Calculated properties

compound	space group	method	electron effective mass m* [m₀]
CaZnAsI	Pmm2	WC	0.19
B2Te5	I4/m	SCAN	0.39